Al2Ga2Rh3 in R-3m, rhombohedral, Pb_{Al}, substituted fraction x = 1/8 by DFT-r2SCAN -> electronic density of states near the Fermi level (within about 0.4 eV) 0.391 states/eV per atom
AlAs3B3P in Pm, monoclinic, P_{Al}^{×}, supercell size: 32 atoms by GFN1-xTB (tight binding) -> electronic density of states near the Fermi level (within about 0.4 eV) 0.023 states/eV per atom